Calculated properties

| compound | case | functional | remark | avg. bond length of surface O (CN = 2) [Å] | mean Bader charge q<sub>B</sub> of μ_2-O at the surface [e] | avg. bond length of surface O (CN = 3) [Å] | mean Bader charge q<sub>B</sub> of μ_3-O at the surface [e] |
|---|---|---|---|---|---|---|---|
| unsupported (110) nanosheet of 2 cation layers taken from the Pbcn polymorph of GeO<sub>2</sub> (isostructural with α-PbO<sub>2</sub>) | indexed with a = 4.3 Å, b = 5.3 Å, c = 4.8 Å, no adsorbates | r2SCAN+rVV10 | not checked against measurements | 1.80 | -1.20 | 1.89 | -1.27 |